First-principles data

| crystal | symmetry | theory | ΔEf [eV atom⁻¹] |
|---|---|---|---|
| SnPo | F-43m | r²SCAN | 0.1 |